Computed values

Mg6Ga5Al (Immm) | PBEsol | density of states within about 0.4 eV of the Fermi energy: 0.354 states/eV per atom
CsLi2BiBr6 (R-3) | r²SCAN+rVV10 | theoretical widest DOS gap near the Fermi level E_F: 3.781 eV | theoretical energy gap between occupied and unoccupied states: 3.781 eV
Sc2PAs(11-20) surface (R-3m), 7.5 Å thick | r²SCAN+D3(BJ)+SOC | density of states within about 0.2 eV of the Fermi energy: 0.110 states/eV per atom
K2VBr6(111) surface (Fm-3m), 17.6 Å thick | r2SCAN | magnetic moment per atom: 0.11 μB/atom
Pt2Pd8Bi (P-1), neutral vacant platinum site (Vac_Pt), supercell size: 33 atoms, reference: pure elements | PBEsol | formation energy E_f: 1.57 eV
AuCuInSn3 (P3m1), tin-site bismuth (Bi_Sn) (site 4 of 6), on 1 of 18 sublattice sites | r²SCAN+SOC (remark: doubtful: it includes the strain energy of another functional's geometry) | ΔE_sub: 0.26 eV
rhombohedral LiNbO3 (R3c), niobium-site tellurium (Te_Nb), 7.14% Te substitution | SCAN | net magnetic moment of the simulation cell (spin only): 1 μ_B | maximum local spin moment: 0.215 μ_B
Nb6Si5 (C2/c) | HSE06 | density of states within about 0.4 eV of the Fermi energy: 0.412 states/eV per atom
Mg3RhAg2 (P4/mmm), magnesium-site gold (Au_Mg) (13-fold site), on 1 of 12 sublattice sites | LDA (remark: doubtful: it includes the strain energy of another functional's geometry) | ΔE_sub: 0.73 eV
Ti2AlO5(001) surface (Cmcm), 4.8 Å thick | PBEsol+DMFT | theoretical energy band gap: 0.00 eV
CaZnGe(11-20) surface (P63/mmc), 4.2 Å thick | HSE06 (remark: doubtful: it includes the strain energy of another functional's geometry) | surface formation energy: 0.98 J/m^2
Ag2Al3(10-11) surface (R-3m), 7.6 Å thick | r²SCAN+D4 | theoretical energy band gap: 0.00 eV